formula, case, method, remark, "C 1s binding energy (referenced to the vacuum level of the adsorbate-free surface, calibrated to one measured line) [eV]"
"hydroxylated β-Ga2O3(010), with 5.8 terminal OH and 5.8 bridging OH per nm²", "C atom (in C2H6GaO3; bonded to 3 H and Ga) of the adsorbed product of the step O-GaMe2* + O3 → O-GaMe(OOOMe)* (earlier: GaMe3 binds at O-H and loses Me as CH4), coverage 0.73 per nm²", r2SCAN ΔSCF on r2SCAN+rVV10 geometries, "its lab check passed, but had no case like this; the product may have lower forms", 289.49